hydroxylated ZrO₂ (monoclinic) (1̄11), 4.5 bridging OH/nm^2, reaction O-HfCl3* + H2O → O-HfCl2(OH)* + HCl (co-reactant's ligand exchange; following O-H* + HfCl4 → O-HfCl3* + HCl; the grafted Hf is bonded to two O and one OH of the surface), slab model with a 1.33 nm² lateral cell / rev-vdW-DF2//r²SCAN+rVV10 (remark: r2SCAN+rVV10 missed its lab check on barriers; a higher saddle may lie on the way; a lower path may exist; the barrier may be largely the molecule's release from another site; the products lie above the transition state; the saddle covers only part of the step) / activation barrier (from the adsorbed state): 1.07 eV / transition-state energy (relative to the separated reactants): -0.18 eV / overall barrier (largest rise from any state to a later one, desorption included): 1.66 eV
HF adsorbed on fluorinated anatase TiO2(001), with 4.7 terminal F per nm², undissociated, 0.78 molecules/nm² / RPBE-D3//r²SCAN+rVV10 (remark: not checked against measurements; the real surface's reconstruction is left out) / adsorption energy (negative if bound): -0.21 eV
a-InGaZnO (In:Ga:Zn = 4:2:3), Ga atom (bonded to 4 O at 1.79 to 1.88 Å), non-defective cell, melt-quench realization 2 / r²SCAN with semicore states (remark: such values missed their lab check; a learned potential made the glass) / quadrupole coupling C_Q of ⁷¹Ga: -20.9 MHz
fcc Cu(111)/H/fcc Cu(111) junction with 3 H atoms per nm², layers listed bottom to top, parallel close-packed rows, the two electrodes aligned / r²SCAN (remark: this method missed its lab check; an idealized interface) / work of separation (at the weakest cut): 2.77 J/m²
gas-phase reaction B(nPr)3 → BH(nPr)2 + propene / transition-state theory on PBE0-D3(BJ)//ωB97M-V (remark: not checked against measurements; the saddle lies below the separated products) / log10 of the high-pressure rate constant in s⁻¹ (200 °C): -0.5 / log10 of the high-pressure rate constant in s⁻¹ (300 °C): 1.9 / log10 of the high-pressure rate constant in s⁻¹ (400 °C): 3.5
low-density non-crystalline InGaZnO₄ (mass density 5.53 g/cm³), In atom (neighbours O at 2.05, 2.07, 2.08, 2.15 and 2.44 Å; nearest metal Zn at 3.00 Å; 4.94 Å from the defect) at an O vacancy (charge +1; the missing O was bonded to 1 In, 1 Ga and 1 Zn; nearest metals Ga at 1.7 Å, Zn at 1.9 Å, In at 2.3 Å, Ga at 2.8 Å and Ga at 3.3 Å) / HSE06 on r²SCAN geometries (remark: not checked against measurements; a learned potential made the glass; this method's Ga and In couplings were 30 to 70% too small in two measured radicals; the isotropic part lacks core polarization; this form is never the stable one in HSE06) / isotropic ¹¹⁵In hyperfine coupling: 78.5 MHz / principal ¹¹⁵In hyperfine value (smallest in size): 73.5 MHz / principal ¹¹⁵In hyperfine value (middle in size): 74.0 MHz / principal ¹¹⁵In hyperfine value (largest in size): 88.1 MHz
threefold-coordinated N with a dangling bond (bonded to three Ga) near the Al2O3/GaN(0001) interface, 1.1 Å into the GaN from interface 2, the N face, (000-1), of GaN against Al2O3, total charge 0, reaction: among the atoms of N• + H2, a step that breaks N-H and forms N-H / RPBE (remark: one path at one site in one model; a more direct path may be much lower; not checked against measurements) / energy of the transition state relative to the neutral dangling bond alone and H2 in the gas: 1.28 eV
the reaction Mo(CH2CHCH2)Cp(CO)* → MoCp(CO)* + CH2CHCH2* on Mo(321) / RPBE//rev-vdW-DF2 (remark: this method puts whole depositions too far uphill) / reaction energy (each species adsorbed separately): -1.13 eV
polar orthorhombic (Pca21) ZrO2 with Sb on 6.25% of the cation sites and compensating vacancies on 1.56% of the O sites, stress-free, one quasi-random Zr30Sb2O63 cell, uniform polarization reversal with oxygen crossing the cation planes, through Pbcm / HSE06 on r²SCAN+rVV10 geometries (remark: not checked against measurements) / switching barrier: 162.2 meV per formula unit
Ga/1H-WS₂ monolayer with one upper-face S monovacancy (one Ga atom, no substrate), adatom site after deposition from below / r²SCAN+rVV10 (remark: this method missed its lab check) / height above the sheet's mid-plane: -3.45 Å
α-cristobalite SiO₂(101) at a surface fluorine density of 4.9 nm⁻², ligand transfer F* + AlCl(CH3)2 → CH3* + AlFCl(CH3), which hands CH3 to a top Si atom (originally bonded to 3 O and 1 F), periodic surface cell, 1.63 nm² in area / RPBE//r²SCAN+rVV10 (remark: not checked against measurements) / adsorption energy before reaction (negative if bound): 0.16 eV / reaction energy (from the separated reactants to the separated products): -0.55 eV / reaction energy (from the separated reactants to the adsorbed products, before desorption): -0.46 eV / desorption energy of the gaseous product: -0.09 eV
BH₃ adsorbate on Ru(0001) precovered with acetylacetonate (acac) at an areal density of 2.5 nm⁻², 1.59 nm² cell, acac: acetylacetonate / optB88-vdW//rev-vdW-DF2 (remark: the same calculation in rev-vdW-DF2 missed its lab check on clean surfaces; the clean surface's cell may differ in width) / change in adsorption energy from the clean surface (positive if weaker): 0.07 eV
NaCl-type tin monophosphide / GGA-PBEsol (remark: not checked against measurements) / Fermi surface area summed over both spins: 34.3 Å⁻² / mean Fermi velocity: 14.4 ×10⁵ m/s / density of states at the Fermi level: 0.312 states/(eV atom)
CH₃C(CH₃)NCH on Si-terminated CoSi₂(111) / rev-vdW-DF2 (remark: this method missed its lab check) / formation energy (against CH4(g), NH3(g) and H2(g)): 3.53 eV
gaseous WCp2H2, name: bis(cyclopentadienyl)dihydridotungsten / ωB97M-V//ωB97X-D3(BJ) (remark: the ion is at best metastable) / W 5d share of the extra electron's orbital in the relaxed anion: 54 % / C 2p share of the extra electron's orbital in the relaxed anion: 34 % / H 1s share of the extra electron's orbital in the relaxed anion: 6 % / root-mean-square radius of the extra electron's orbital in the relaxed anion: 2.0 Å
O-deficient site (V_O) with added H close to the a-HfO₂/a-In₃GaZn₂O₈ interface, in the amorphous HfO₂, 0.1 Å away from interface 1 / r²SCAN (remark: one site in one model; shallow levels aren't counted; the passivant doesn't stay bonded at the defect; includes a wider rearrangement of the stack) / stable charge across the gap of amorphous In3GaZn2O8: 3 e